Computed values

formula  case  theory  remark  result
R3m-phase InGaZnO4 doped on the Zn site at Pb/(Pb + Zn) = 11.1 at.% (1.4×10²¹ Pb atoms/cm³)  crystal with Ga and Zn in separate layers, periodic array of neutral dopants, at the undoped r2SCAN lattice, site symmetry m  DFT-r2SCAN  not checked against measurements; the cell's shape limits the site symmetry  mean nearest-neighbour distance of lead 2.293 Å; minimum nearest-neighbor bond length d_min of Pb 2.260 Å; max. Pb NN distance 2.316 Å; Pb displacement from the substitutional site 0.15 Å; average bond length of the replaced host atom before doping 1.987 Å
GaN:Pb (P63mc, [Pb] = 2.7×10²¹ cm⁻³, 6.25% of Ga sites)  periodic array of neutral dopants, at the undoped r2SCAN lattice, site symmetry 3m  DFT-r2SCAN  not checked against measurements  mean nearest-neighbour distance of lead 2.191 Å; minimum nearest-neighbor bond length d_min of Pb 2.171 Å; max. Pb NN distance 2.250 Å; Pb displacement from the substitutional site 0.08 Å; total spin moment per impurity 0.61 Bohr magnetons; average bond length of the replaced host atom before doping 1.948 Å